According to transition-state theory on r2SCAN+rVV10, the reaction O-H* + Ru(tmm)(CO)3 → O-Ru(CO)3(tmm·H)* (Ru(tmm)(CO)3 = tricarbonyl(trimethylenemethane)ruthenium) at a full inhibitor layer of butanethiol (bound by BuSH → C4H9S* + H*; 0.7 per nm²) on dried amorphous SiO₂ surface exposing strained Si sites (free OH density 1.4 nm⁻²) (in-plane cell area 1.45 nm², pressure of the gas 10 Pa) (remark: not checked against measurements; from a constrained structure, not a true saddle; one patch of a glass that a learned potential made; the product can fall back, so it assumes a further step that takes 1 s; the slab has a lower form; the true top may be higher; with estimated vibrations) has a common logarithm of the net per-site reaction rate in s⁻¹ at 150 °C, competition from other reactions ignored of -6.8, a common logarithm of the net per-site reaction rate in s⁻¹ at 250 °C, competition from other reactions ignored of -6.2 and a common logarithm of the net per-site reaction rate in s⁻¹ at 350 °C, competition from other reactions ignored of -7.3.